Calculated properties

- hydroxylated monoclinic HfO2(-111), with 2.3 terminal OH and 2.3 bridging OH per nm², surface O atom (bonded to 2 H and Hf; donating an H bond to O; 0.1 Å above the adsorbate-free surface's top heavy atom) beside intact adsorbed SnCl4, coverage 0.76 per nm²: r²SCAN ΔSCF on r²SCAN+rVV10 geometries (remark: its lab check passed, but had no case like this; a bond of the surface opens) binding energy Eb of the oxygen 1s level with respect to the vacuum level of the surface without adsorbates (calibrated to one measured line) 538.83 eV, EB(O 1s) − EB(substrate O 1s) 3.62 eV, initial-state O 1s chemical shift referenced to the substrate signal 1.82 eV, final-state contribution to the O 1s core-level shift relative to the substrate peak 1.80 eV
- amorphous SiO2 with a surface fluorine density of 4.1 nm⁻², surface O atom (bonded to 2 Si, and to Hf of the adsorbate; 0.5 Å below the adsorbate-free surface's top heavy atom) beside intact adsorbed Hf(NEtMe)4, coverage 0.69 per nm²: PBEsol ΔSCF on r²SCAN+rVV10 geometries (remark: its lab check passed, but had no case like this; one small patch, and a learned potential made the glass; the surface is metastable, as it has a lower form) binding energy Eb of the oxygen 1s level with respect to the vacuum level of the surface without adsorbates (calibrated to one measured line) 538.07 eV, EB(O 1s) − EB(substrate O 1s) -0.70 eV
- clean β-Si3N4(10-10) surface, O atom (bonded to H and C) of intact adsorbed acetic acid, coverage 0.76 per nm²: HSE06 ΔSCF on r²SCAN+rVV10 geometries (remark: its lab check passed, but had no case like this; at best metastable, as a reacted form is lower; a bond of the surface opens) binding energy Eb of the oxygen 1s level with respect to the vacuum level of the surface without adsorbates (calibrated to one measured line) 538.07 eV
- hydroxyl-covered (0001) face of alpha-Al2O3 bearing 15.3 bridged OH groups per square nanometre, surface O atom (bonded to 2 Al, and to Ti of the adsorbate; level with the adsorbate-free surface's top heavy atom; one of 2 alike) beside the adsorbed product of the step O-H* + O-TiCl3* → (O)2TiCl2* + HCl (earlier: TiCl4 binds at O-H and loses Cl as HCl), coverage 0.73 per nm²: PBEsol ΔSCF on r²SCAN+rVV10 geometries (remark: its lab check passed, but had no case like this; the product may have lower forms) binding energy Eb of the oxygen 1s level with respect to the vacuum level of the surface without adsorbates (calibrated to one measured line) 534.43 eV, EB(O 1s) − EB(substrate O 1s) 0.08 eV
- TaN(001)/a-SiO2/TaN(001) (+4.0 O/nm²), added O atom (bonded to 4 Ta at 2.04 to 2.10 Å; 3.3 Å into the electrode from the electrode's outer plane) at interstitial O (3.3 Å into the electrode from the electrode's outer plane) in a stack: r²SCAN ΔSCF (remark: atoms' shifts narrowly missed their lab check; one small model of the interface; includes a wider rearrangement of the stack) O 1s CEBE (zero at EF, scale calibrated to one measured line) 531.19 eV
- bixbyite-phase In2O3(111) after hydroxylation, with 3.4 OH/nm² in bridging positions, O atom (in C2H6InO; bonded to C and In; accepting an H bond from O) of the adsorbed product of the step O-InMe2* + H2O2 → O-InMe(OMe)* + H2O (earlier: InMe3 binds at O-H and loses Me as CH4), coverage 0.56 per nm²: HSE06 ΔSCF on r²SCAN+rVV10 geometries (remark: its lab check passed, but had no case like this; the product may have lower forms) binding energy Eb of the oxygen 1s level with respect to the vacuum level of the surface without adsorbates (calibrated to one measured line) 535.32 eV, EB(O 1s) − EB(substrate O 1s) 1.49 eV
- clean Y2O3(111) (bixbyite, space group Ia-3), surface O atom (bonded to 3 Y, and to C of the adsorbate; 0.3 Å below the adsorbate-free surface's top heavy atom) beside intact adsorbed HCOOH, coverage 0.52 per nm²: r²SCAN ΔSCF on r²SCAN+rVV10 geometries (remark: its lab check passed, but had no case like this; at best metastable, as a reacted form is lower) binding energy Eb of the oxygen 1s level with respect to the vacuum level of the surface without adsorbates (calibrated to one measured line) 535.77 eV, EB(O 1s) − EB(substrate O 1s) 1.96 eV, initial-state O 1s chemical shift referenced to the substrate signal 1.02 eV, final-state contribution to the O 1s core-level shift relative to the substrate peak 0.94 eV
- monoclinic ZrO2(-111) hydroxylated to 4.5 bridged OH groups/nm², surface O atom (bonded to 2 Zr, and to C of the adsorbate; 0.6 Å below the adsorbate-free surface's top heavy atom) beside intact adsorbed CF3COOH, coverage 0.75 per nm²: PBEsol ΔSCF on r²SCAN+rVV10 geometries (remark: its lab check passed, but had no case like this; at best metastable, as a reacted form is lower; a bond of the surface opens) binding energy Eb of the oxygen 1s level with respect to the vacuum level of the surface without adsorbates (calibrated to one measured line) 536.48 eV, EB(O 1s) − EB(substrate O 1s) 1.65 eV